Q: What does r²SCAN+rVV10 give for Tl2Mn3S4 in No. 72?
A: The energy of formation is -0.9 eV/atom.

Q: What does r²SCAN+rVV10 give for post-perovskite Mn2O3 in No. 63?
A: The net moment is 0.0 μB/atom.